Simulation summary

Compound	Symmetry	System	Method	Remark	Result
PS2SbTa2	#8	shear strain of +1.5% between the [010] and [100] directions	PET-OMAD-S (machine-learned potential)	-	E(ε) − E(0) 0.987 meV/atom; shear stress 1.061 GPa
hcp Cu	P63/mmc	+2.25% biaxial strain in the (10-10) plane, other dimensions held	SevenNet-l3i5 (machine-learned potential)	-	E(ε) − E(0) 11.74 meV/atom; average in-plane normal stress (+ tensile, − compressive) 6.584 GPa
KSbSe2	#13	biaxially strained by -4.5% in the (100) plane, cell otherwise fixed	PET-MAD-S 1.6 (machine-learned potential)	-	E(ε) − E(0) 17.99 meV/atom; average in-plane normal stress (+ tensile, − compressive) -2.135 GPa
Ge5N8Si	#216	biaxially strained by -3% in the (001) plane, cell otherwise fixed	PET-OMat-S (machine-learned potential)	-	E(ε) − E(0) 31.75 meV/atom; average in-plane normal stress (+ tensile, − compressive) -18.68 GPa
wurtzite aluminium arsenide	#186	uniaxial strain ∥ [1-100]: -0.75%	PBE	-	E(ε) − E(0) 0.455 meV/atom; axial stress under uniaxial loading (tensile positive) -0.784 GPa
Heusler MnRu2Si	-	biaxially strained by +3% in the (001) plane, cell otherwise fixed	PET-OMat-S (machine-learned potential)	-	E(ε) − E(0) 33.90 meV/atom; average in-plane normal stress (+ tensile, − compressive) 13.31 GPa
Al3AsSb2	P3m1	+3% biaxial strain in the (11-20) plane, other dimensions held	LDA (VWN)	doubtful: it includes the strain energy of another functional's geometry	E(ε) − E(0) 50.94 meV/atom
lead zirconium oxide (PbZrO3)	#99	+2% (001) biaxial strain	PBEsol	doubtful	E(ε) − E(0) 7.628 meV/atom